Simulation summary

compound & case & method & remark & result \\
\hline
bare Cu(111) slab & C atom (bonded to H and 2 C) of intact adsorbed 2,2,6,6-tetramethyl-3,5-heptanedione (enol), θ = 0.67 nm⁻² & r2SCAN on r2SCAN+rVV10 geometries & - & Bader charge of C (ground state) 0.06 e; Bader charge of C (with the core hole, counting its charge) -1.28 e; adsorbate's gain of Bader electrons with the core hole (which overstates the charge transfer) 0.62 \\
reaction Co(tmeda)(C2H5)Cl* → Co(tmeda)Cl* + C2H5* on Co(0001) & tmeda: tetramethylethylenediamine & harmonic transition-state theory on rev-vdW-DF2 & this method missed its lab check on barriers; a pose with a barely broken bond is lower; the path may rise further; the barrier may be far too high, as the path may not begin at the reactant's lowest pose; only an estimate, as no saddle converged & log10 of the backward rate constant in s⁻¹ (300 °C, per site at unit coverages) -4.2 \\
hydroxylated rutile SnO2(110), with 4.7 terminal OH and 4.7 bridging OH per nm² & ordered monolayer of the aminosilane C8H21NSi (O-H* + R-SiMe2(NMe2) → O-SiMe2R* + HNMe2, R = butyl), 2.33 molecules/nm², 1 per cell & BEEF-vdW on rev-vdW-DF2 geometries & not checked against measurements; sensitive to the slab's thickness & reaction energy per molecule (from the uncoated surface and the gas, negative if favourable) -0.85 eV \\
(10$\bar{1}$0) surface of β-Si$_3$N$_4$ with NH$_2$ and NH coverages of 4.5 and 4.5 nm⁻² & C atom (bonded to 3 H and N; one of 8 alike) of intact adsorbed Hf(NMe2)4, θ = 0.76 nm⁻² & r2SCAN+rVV10 & - & shortest bond length C-H 1.09 Å; longest bond length C-H 1.10 Å; bond length C-N 1.45 Å; height above the adsorbate-free surface's top heavy atom 3.9 Å \\
clean amorphous Al$_2$O$_3$ surface & one impact of a neutral 25 eV Ar atom, perpendicular impact, aimed 0.79 Å laterally from an O atom lying 0.6 Å beneath the top and 0.88 Å from an Al atom 1.2 Å beneath the top, 0 K slab & RPBE on r2SCAN geometries & not checked against measurements; one trajectory, not a mean; a learned potential made the glass & lasting energy change (of the relaxed slab and whatever left it, at rest, over the untouched slab and the free projectile) 1.91 eV \\
amorphous In-Ga oxide (In:Ga = 2:1) & O atom (bonded to 1 In and 2 Ga at 1.89 to 2.11 Å), defect-free, quenched sample 8 & r2SCAN with semicore states & such values missed their lab check; a learned potential made the glass & quadrupole coupling C_Q of ¹⁷O 4.57 MHz \\
tetragonal germanium(IV) oxide & Mo substitutional on Ge, charge +1, spin 1/2, about D2h symmetry, nucleus: Ge with 6 O at 1.85 to 1.92 Å, 2.94 Å from the atom with the most spin, mean of 2 alike & PBEsol on HSE06 geometries & - & net spin on the atom (in its Voronoi cell) 0.021 electrons \\
dissociation of Co(CO)$_3$(NO)* into Co(CO)$_3$* and NO* on the Al/Co-terminated CoAl(110) surface precovered with 17.6 Co atoms per nm² & lateral cell area: 0.91 nm² & RPBE//rev-vdW-DF2 & may include the slab's own magnetism; it may split as it lands; no saddle was found on the path & energy of the proposed path's top above the adsorbed reactant 0.78 eV \\
Ir/Pt(111) (single adatom, 1.5% biaxial compression) & - & r2SCAN+rVV10 & - & distance to the nearest Pt atom (at the easiest hop's saddle) 2.44 Å; height above the clean surface's outermost atom (at the easiest hop's saddle) 1.84 Å; Bader charge (at the easiest hop's saddle) 0.15 e; magnitude of its Hirshfeld spin moment (at the easiest hop's saddle) 1.58 μB \\
($\bar{1}$11)-oriented monoclinic ZrO$_2$ after surface hydroxylation (4.5 × 10¹⁴ OH/cm² in bridging sites) & surface Zr atom (bonded to H and 6 O; 1.2 Å below the adsorbate-free surface's top heavy atom) beside intact adsorbed Si2H6, θ = 0.75 nm⁻² & r2SCAN ΔSCF on r2SCAN+rVV10 geometries & its lab check passed, but had no case like this; a bond of the surface opens; less sure for a transition metal in a compound & core-level Zr 3d5/2 binding-energy shift (relative to the substrate's own line) 0.03 eV; initial-state part of the Zr 3d5/2 shift (relative to the substrate's own line) 0.10 eV; final-state (screening) part of the Zr 3d5/2 shift (relative to the substrate's own line) -0.07 eV \\
Ru(C$_6$H$_6$)(CHD)-based thermal ALD of Ru on a Ru(10$\bar{1}$1) substrate with H$_2$ as the counter-reactant & doses: 10 Pa for 2 s then 100 Pa for 10 s, with 5 s purges, chd: 1,3-cyclohexadiene & a mean-field microkinetic model on optB88-vdW//rev-vdW-DF2 (worse than guessing on published processes) & this model missed its lab check; the model has no sink for the precursor's carbon, so any that stays limits growth; no growth of Ru, with solid C favoured; that may be false, as this functional puts deposition too far uphill & net Ru growth per cycle (200 °C) 0.00 atoms/nm²; net Ru growth per cycle (300 °C) 0.00 atoms/nm²; net Ru growth per cycle (400 °C) 0.026 atoms/nm² \\
single Ne atom on free-standing single-layer 1H-WSe$_2$ with a monovacancy in the upper Se plane & upper-face physisorption minimum & r2SCAN+rVV10 & - & net spin moment 0.00 μB \\